HSE06 predicts that a Mg–Ga defect pair (MgSi–GaSi) in 4H-SiC (4H polytype, charge -1, spin 1, on the hexagonal site of Si and the quasi-cubic site of Si, about C1 symmetry, nucleus: Si with 4 C at 1.81 to 1.89 Å, 1.81 Å from the atom with the most spin) (remark: the ground state is unsure; the isotropic part lacks core polarization) has a ²⁹Si a_iso of 16.6 MHz and a silicon-29 dipolar hyperfine coupling constant (A∥ − A_iso)/2 of -0.39 MHz.